Crystal	Space group	System	Functional	Remark	Result
MnNi3	I4/mmm	(100) surface, 3.5 Å film	vdW-DF2	not the ground state	density of states within about 0.2 eV of the Fermi energy 1.218 states/eV per atom; DOS spin polarization near E$_F$ -63.60 %; maximum atom-resolved spin moment 3.968 μB
IrCu$_8$ (110) surface	I4/mmm, no. 139	10.8 Å thick	HSE	-	density of states within about 0.2 eV of the Fermi energy 0.213 states/eV per atom
Ti$_7$Ni$_6$ (10$\bar{1}$1) surface	R$\bar{3}$m, no. 166	8.2 Å thick	HSE	-	density of states within about 0.2 eV of the Fermi energy 0.814 states/eV per atom
Cr$_4$InAlC$_2$ (11$\bar{2}$0) surface	P$\bar{6}$m2, no. 187	5.7 Å thick	r²SCAN	-	density of states within about 0.2 eV of the Fermi energy 0.597 states/eV per atom; DOS spin polarization near E$_F$ 11.42 %; maximum atom-resolved spin moment 2.907 μB
SrCaAg (100) surface	I4mm, no. 107	5.7 Å thick	r²SCAN	-	density of states within about 0.2 eV of the Fermi energy 0.789 states/eV per atom
HfZr$_2$N (010) surface	Immm, no. 71	4.4 Å thick	v2-sregTM	-	density of states within about 0.2 eV of the Fermi energy 0.625 states/eV per atom
Pt$_5$AgZn$_6$ (010) surface	Cmmm, no. 65	18.0 Å thick	vdW-DF2	-	density of states within about 0.2 eV of the Fermi energy 0.292 states/eV per atom
Fe$_6$Co$_5$Ni	-	film with its surfaces parallel to the (10$\bar{1}$0) planes, film thickness ~10 Å, {211}-oriented with respect to the parent cubic axes, Ru in place of the outermost Fe	BEEF-vdW	doubtful: the cells may differ in a second way, such as a distortion that only some of them made, so their differences needn't come from the stated change	density of states within about 0.2 eV of the Fermi energy 0.880 states/eV per atom; DOS spin polarization near E$_F$ -28.66 %